{"compound": "monoclinic Mg3SeTe2", "space_group": "Cc, #9", "system": "(010) surface, 13.3 Å slab", "method": "WC", "ionization potential [eV]": 5.67}